We ran DFT-r2SCAN on YSiH (Pnma) and found that its crystallographic density D_x is 4.37 g/cm³, its E_hull (compound itself excluded from the hull) is 26 meV/atom and its N(E_F) is 0.15 per eV per atom.
In experiments on WAlO4 (C2/m), the density is 7.69 g/cm³ (single crystal). We ran DFT-r2SCAN on WAlO₄ (Immm) and found that its crystallographic density D_x is 7.65 g/cm³, its E_hull (compound itself excluded from the hull) is 9 meV/atom and its cohesion energy is 6.52 eV per atom.
When NaBe4TaO7 (F-43m) is calculated with DFT-r2SCAN, the crystallographic density D_x is 5.11 g/cm³, the E_hull (compound itself excluded from the hull) is 20 meV/atom and the cohesion energy is 6.32 eV per atom.
We ran optB86b-vdW on Ba₂BrF₂ (P4mm) and found that its crystallographic density D_x is 4.51 g/cm³ and its N(E_F) is 0.107 per eV per atom.
When Cs2CuNbTe4 (Fddd) is calculated with r2SCAN+rVV10, the crystallographic density D_x is 4.99 g/cm³, the E_hull (compound itself excluded from the hull) is -1 meV/atom and the cohesion energy is 3.63 eV per atom.
We ran DFT-r2SCAN on CeIrSi2 (Cmcm) and found that its crystallographic density D_x is 8.70 g/cm³, its cohesion energy is 6.11 eV per atom and its N(E_F) is 0.901 per eV per atom.
We ran r2SCAN+rVV10 on BaNiP (P63/mmc) and found that its crystallographic density D_x is 5.79 g/cm³, its E_hull (compound itself excluded from the hull) is 156 meV/atom, its cohesion energy is 4.43 eV per atom and its N(E_F) is 0.73 per eV per atom.
We ran DFT-r2SCAN on LaGeB (I4₁md) and found that its crystallographic density D_x is 6.59 g/cm³, its E_hull (compound itself excluded from the hull) is 361 meV/atom, its cohesion energy is 5.10 eV per atom and its N(E_F) is 0.14 per eV per atom.
When AcGa2H (P3m1) is calculated with DFT-r2SCAN, the crystallographic density D_x is 7.79 g/cm³, the E_hull (compound itself excluded from the hull) is -10 meV/atom, the cohesion energy is 3.55 eV per atom and the N(E_F) is 0.01 per eV per atom.
We ran r2SCAN+rVV10 on SnKCsClF₃ (Pnma) and found that its crystallographic density D_x is 4.06 g/cm³ and its cohesion energy is 3.90 eV per atom.
We ran r2SCAN+rVV10 on LiGe₂Br₅ (C2/c) and found that its crystallographic density D_x is 4.24 g/cm³ and its cohesion energy is 2.98 eV per atom.
We ran DFT-r2SCAN on Fe₂MnB₄ (Immm) and found that its crystallographic density D_x is 6.28 g/cm³, its E_hull (compound itself excluded from the hull) is 31 meV/atom, its cohesion energy is 5.61 eV per atom and its N(E_F) is 0.26 per eV per atom.
When Ga₂CdGe₂Te₂I₂ (P3̄m1) is calculated with r2SCAN+D4, the crystallographic density D_x is 5.46 g/cm³.
We ran r2SCAN+rVV10 on SrNi3Ge2 (P63/mmc) and found that its crystallographic density D_x is 6.92 g/cm³, its E_hull (compound itself excluded from the hull) is 2 meV/atom, its cohesion energy is 4.60 eV per atom and its N(E_F) is 0.43 per eV per atom.
We ran DFT-r2SCAN on AlPdMgLi (P4/nmm) and found that its crystallographic density D_x is 4.46 g/cm³, its E_hull (compound itself excluded from the hull) is -5 meV/atom, its cohesion energy is 3.31 eV per atom and its N(E_F) is 0.28 per eV per atom.
When YAsS (Pnma) is calculated with DFT-r2SCAN, the crystallographic density D_x is 5.20 g/cm³, the E_hull (compound itself excluded from the hull) is -54 meV/atom, the cohesion energy is 5.11 eV per atom and the N(E_F) is 0.01 per eV per atom.
When Al₁₂Ti₂₀N₁₃ (P3m1) is calculated with DFT-r2SCAN, the crystallographic density D_x is 4.25 g/cm³, the E_hull (compound itself excluded from the hull) is 39 meV/atom, the cohesion energy is 5.75 eV per atom and the N(E_F) is 0.39 per eV per atom.
We ran DFT-r2SCAN on LaRhSiH (P4/nmm) and found that its crystallographic density D_x is 6.66 g/cm³, its E_hull (compound itself excluded from the hull) is -21 meV/atom, its cohesion energy is 5.10 eV per atom and its N(E_F) is 0.42 per eV per atom.
We ran r2SCAN+rVV10 on Rb₂GeTe₂Se (C2/m) and found that its crystallographic density D_x is 4.15 g/cm³, its E_hull (compound itself excluded from the hull) is 15 meV/atom and its cohesion energy is 3.08 eV per atom.
When PbPdRhSc (F4̄3m) is calculated with DFT-PBEsol, the crystallographic density D_x is 11.04 g/cm³ and the N(E_F) is 0.63 per eV per atom.
When WTaLiO₆ (R3) is calculated with DFT-r2SCAN, the crystallographic density D_x is 7.46 g/cm³, the E_hull (compound itself excluded from the hull) is 16 meV/atom and the cohesion energy is 6.49 eV per atom.
We ran DFT-PBE on CuSrSF (Cmme) and found that its crystallographic density D_x is 4.49 g/cm³, its E_hull (compound itself excluded from the hull) is 9 meV/atom and its cohesion energy is 4.40 eV per atom.
When Ga₂ScCl₄F (P4/mmm) is calculated with r2SCAN+rVV10, the crystallographic density D_x is 2.90 g/cm³, the E_hull (compound itself excluded from the hull) is 109 meV/atom and the cohesion energy is 3.96 eV per atom.
We ran r2SCAN+rVV10 on In₂AgAsSe₂ (R3m) and found that its crystallographic density D_x is 6.05 g/cm³, its E_hull (compound itself excluded from the hull) is 122 meV/atom, its cohesion energy is 3.15 eV per atom and its N(E_F) is 0.04 per eV per atom.
We ran DFT-r2SCAN on Ta3Sb2 (R-3m) and found that its crystallographic density D_x is 12.35 g/cm³, its E_hull (compound itself excluded from the hull) is 108 meV/atom, its cohesion energy is 5.88 eV per atom and its N(E_F) is 0.56 per eV per atom.
When ZnKPS₄ (I4̄) is calculated with r2SCAN+rVV10, the crystallographic density D_x is 2.66 g/cm³ and the cohesion energy is 3.45 eV per atom.
In the lab, AlCuO2 (rhombohedral, R-3m) shows a density of 5.104 g/cm³ (X-ray). When 2H-AlCuO₂ (P6₃/mmc) is calculated with r2SCAN+rVV10, the crystallographic density D_x is 5.18 g/cm³, the E_hull (compound itself excluded from the hull) is -20 meV/atom and the cohesion energy is 5.72 eV per atom.
When Ir₂PaYGe₄ (Immm) is calculated with DFT-r2SCAN, the crystallographic density D_x is 10.81 g/cm³, the cohesion energy is 5.84 eV per atom and the N(E_F) is 0.383 per eV per atom.
When BiAg₂Tl₃Te₄ (C2/m) is calculated with r2SCAN+rVV10, the crystallographic density D_x is 8.26 g/cm³, the E_hull (compound itself excluded from the hull) is 20 meV/atom and the cohesion energy is 2.86 eV per atom.
When Au₂BaPo₂ (Imm2) is calculated with r2SCAN+rVV10, the crystallographic density D_x is 8.51 g/cm³, the E_hull (compound itself excluded from the hull) is 206 meV/atom, the cohesion energy is 3.49 eV per atom and the N(E_F) is 0.07 per eV per atom.
When FeOsP8 (C2) is calculated with DFT-r2SCAN, the crystallographic density D_x is 5.50 g/cm³, the E_hull (compound itself excluded from the hull) is 44 meV/atom and the cohesion energy is 4.35 eV per atom.
We ran DFT-PBEsol on RhThSi₂ (Cmcm) and found that its crystallographic density D_x is 8.92 g/cm³ and its N(E_F) is 0.42 per eV per atom.